Simulation summary

r2SCAN meta-GGA predicts that S at the coincidence interface of Cu(111) with cubic (3C) SiC(111) terminated by Si (substituting for Cu 1.2 Å from the interface plane, one solute atom per 0.72 nm², matched at 13:9 surface cells, rotated by 13.9°, SiC strained by -1.4% and -1.4%) (remark: not checked against measurements; an idealized interface, with no sites tried inside the SiC) has a segregation energy from a substitutional site in bulk Cu (negative if bound) of -1.38 eV.

HSE06-D3//r2SCAN+rVV10 predicts that butanal adsorbed on amorphous SiO2 with 4.1 Si-CH3 per nm² (coverage 0.69 per nm², reacted: C5H11O (with CH3 from the surface, on Si)) (remark: not checked against measurements; one small patch, and a learned potential made the glass; other products may be lower) has a reactive adsorption energy from the gas (negative if exothermic) of -1.99 eV.

scalar-relativistic r2SCAN predicts that the C–Lu pair (neutral atoms, isolated) (lowest electronic state found) has a highest occupied orbital energy (0.5 Å apart) of -2.66 eV, a highest occupied orbital energy (0.6 Å apart) of -1.97 eV, a highest occupied orbital energy (0.7 Å apart) of -3.01 eV, a highest occupied orbital energy (0.8 Å apart) of -3.15 eV, a highest occupied orbital energy (0.9 Å apart) of -3.31 eV and a highest occupied orbital energy (1 Å apart) of -3.49 eV.

transition-state theory on PBEsol with r2SCAN+rVV10's prefactor gives an isolated Mo adatom on a pseudomorphic Rh monolayer on Ir(111) (remark: not checked against measurements; the added element's arrangement is assumed) a rate per path of hopping in the easiest direction (25 °C) of 10000 s⁻¹, a rate per path of hopping in the easiest direction (100 °C) of 520000 s⁻¹, a rate per path of hopping in the easiest direction (250 °C) of 4.7e+07 s⁻¹ and a rate per path of hopping in the easiest direction (400 °C) of 5.7e+08 s⁻¹.

DD-PBE0 on HSE06 geometries predicts that aluminum at the gallium position adjacent to a gallium monovacancy (Al_Ga–V_Ga) in wurtzite GaN (charge -1, spin 1, about C1 symmetry) has a net spin on all the Al atoms of 0.00 electrons, a net spin on all the Ga atoms of -0.02 electrons and a net spin on all the N atoms of 2.02 electrons.

ωB97M-V//r2SCAN+rVV10 gives the reaction O-SiMe2(NMe2)* + H2O → O-SiMe2(OH)* + HNMe2 (co-reactant's ligand exchange; following O-H* + SiMe2(NMe2)2 → O-SiMe2(NMe2)* + HNMe2; the grafted Si is bonded to one O of the surface) on hydroxylated monoclinic HfO2(-111), with 2.3 terminal OH and 2.3 bridging OH per nm² (1.31 nm² cell) (remark: r2SCAN+rVV10 missed its lab check on barriers; a higher saddle may lie on the way; the barrier may be largely the molecule's release from another site) an activation barrier (from the adsorbed state) of 2.70 eV, a transition-state energy (relative to the separated reactants) of 1.44 eV and a reverse barrier (from the adsorbed products) of 2.50 eV.

PBE0-D3(BJ)//ωB97X-D3(BJ) predicts that the gas-phase dissociation InMe2(dmp) → InMe(dmp) + CH3 (dmp: 3-dimethylaminopropyl) (remark: not checked against measurements) has a bond dissociation energy at 0 K of 2.71 eV.

scalar-relativistic r2SCAN gives the Si–Fe pair (neutral atoms, isolated) (lowest electronic state found, classical scattering by the repulsive part of the potential, Fe striking Si at rest, by laboratory energy) (remark: not checked against measurements) a nuclear stopping cross section (at 299 eV) of 382 eV Å², a nuclear stopping cross section (at 897 eV) of 695 eV Å², a nuclear stopping cross section (at 2988 eV) of 1120 eV Å² and a nuclear stopping cross section (at 8965 eV) of 1530 eV Å².

r2SCAN+rVV10 predicts that Gd,Ce-codoped t-Hf₀.₅Zr₀.₅O₂ (P42/nmc) with 6.25% Gd and 3.12% Ce on the cation sublattice and 1.56% of O sites vacant for charge compensation (stress-free, one quasi-random Zr15Hf14Gd2CeO63 cell) (remark: not checked against measurements) has a Hill bulk modulus of 195 GPa and a Hill shear modulus of 56 GPa.

r2SCAN meta-GGA gives an O atom (bonded to 2 In and 1 Zn; 3.74 Å from the defect) at interstitial H (charge +1; as a hydroxyl; nearest metals Zn at 2.3 Å, In at 2.6 Å, In at 2.7 Å, In at 2.9 Å and In at 2.9 Å) in amorphous In-Ga-Zn oxide (In:Ga:Zn = 2:1:1) (remark: such values missed their lab check; a learned potential made the glass) a quadrupole coupling C_Q of ¹⁷O of 4.32 MHz and a field-gradient asymmetry η of 0.43.

LAK on r2SCAN geometries predicts that an In atom (bonded to 5 O; 2.57 Å from the defect) at interstitial H (charge -1; as a hydroxyl; nearest metals Zn at 2.3 Å, Ga at 2.4 Å, In at 2.6 Å, In at 2.6 Å and In at 2.9 Å) in amorphous multicomponent oxide with In, Ga and Zn cations in a mole ratio of 10:1:1 (remark: such values missed their lab check, which had only other elements; a learned potential made the glass; it may ionize in a larger cell; metals trap two of the electrons, and in HSE06 such forms are almost never as stable as charge +1; includes a lasting rearrangement of the glass) has a quadrupole coupling C_Q of ¹¹⁵In of 274 MHz.

LAK on r2SCAN geometries predicts that an O atom (bonded to 3 In and 1 Zn; 3.78 Å from the defect) at interstitial H (charge -1; as H on metal; nearest metals Zn at 1.8 Å, In at 1.9 Å, Ga at 2.7 Å, In at 3.2 Å and Ga at 3.2 Å) in amorphous multicomponent oxide with In, Ga and Zn cations in a mole ratio of 1:3:2 (remark: such values missed their lab check; a learned potential made the glass; usually not the lowest form at this charge) has a quadrupole coupling C_Q of ¹⁷O of 2.37 MHz.

rev-vdW-DF2 predicts that cyclo[C(CCH)CCHCHCH] adsorbed on Al/Ni-terminated NiAl(110) has a net Bader charge on the adsorbate of -2.26 e, a work function change on adsorption (one adsorbate per 0.94 nm²) of -0.41 eV and a highest harmonic wavenumber of the adsorbate of 3130 cm-1.

r2SCAN on HSE06 geometries gives the carbon self-interstitial adjacent to the carbon self-interstitial (Cᵢ–Cᵢ) in C (Fd3̄m) (charge -1, spin 1/2, about C1 symmetry, nucleus: C with 3 C at 1.28 to 1.41 Å, part of the defect, 2.36 Å from the atom with the most spin) a net spin on the atom (in its Voronoi cell) of -0.005 electrons.

scalar-relativistic PBE0 predicts that the F–K pair (neutral atoms, isolated) (lowest electronic state found, relative to the separate atoms) (remark: not checked against measurements) has an interaction energy (0.4 Å apart) of 812.3 eV, an interaction energy (0.45 Å apart) of 614.2 eV, an interaction energy (0.5 Å apart) of 464.7 eV, an interaction energy (0.6 Å apart) of 257.8 eV, an interaction energy (0.7 Å apart) of 144.4 eV and an interaction energy (0.8 Å apart) of 83.47 eV.

r2SCAN+rVV10 gives the reaction Mo(CO)6 → Mo(CO)5* + CO at a full inhibitor layer of 1,3-dimethylimidazol-2-ylidene (bound by IMe → IMe*; 0.9 per nm²) on amorphous Al₂O₃ surface bearing 7.2 OH groups per nm² (1.11 nm² cell) (remark: one patch of a glass that a learned potential made; the slab has a lower form) a Bader charge of the reacting O atom at the transition state of -1.35 e, a Bader charge of the reacting Mo atom at the transition state of 1.47 e and a Bader charge of the reacting C atom at the transition state of 1.14 e.